First-principles data

At the optB88-vdW level, TaTiMoAl₈Ni (P3m1, trigonal) (remark: doubtful: it includes the strain energy of another functional's geometry) shows a formation energy referenced to the P3m1 phases of Ta₂MoAl₈Ni and Ti₂MoAl₈Ni of -7.839 meV/atom.